First-principles data

orthorhombic CsAuS (Cmcm, No. 63) / DFT (LDA) / heat of formation: -0.8 eV/atom
Mg3ZnIn2 (P4/mmm) / DFT-PBEsol / elastic stiffness coefficient c33: 74.41 GPa / elastic stiffness coefficient c44: 12.52 GPa / Drude plasma energy ħω_p averaged over directions: 9.374 eV / ωp (basal plane): 9.551 eV / c-axis Drude plasma frequency: 9.009 eV / (ρλ)_avg over directions: 7.778 10⁻¹⁶ Ω m²